First-principles data

A neutral N-site vacancy (V_N) in trigonal Zr6CN2 [No. 162] (27 atoms per supercell) was studied in HSE06, where its density of states within about 0.4 eV of the Fermi level equals 0.613 states/eV per atom. hexagonal Hf5Ge3N [No. 193] was studied in r2SCAN, where its density of states within about 0.4 eV of the Fermi level equals 0.362 states/eV per atom. In on the Au site (In_Au) in hexagonal BaAuGe [No. 194] (1 out of 8) was studied in r2SCAN+SOC, where its density of states within about 0.4 eV of the Fermi level equals 0.635 states/eV per atom. A neutral N interstitial defect (N_i) in hexagonal LaCoNi [No. 187] (24 atoms per supercell) was studied in r2SCAN (remark: doubtful: the average over energy may be far from the value at the Fermi level itself, and can even change the other way), where its density of states within about 0.4 eV of the Fermi level equals 0.870 states/eV per atom.